ordered In0.5Ga0.5AlO3 (No. 8) was studied in SevenNet-l3i5 (machine-learned potential), where its volume equals 11.2 Å³ per atom.
Within r²SCAN, titanium molybdenum silicide (Ti3MoSi4) (No. 47) (-1.5% biaxial strain in the (010) plane) is found to have a volume of 14.2 Å³ per atom.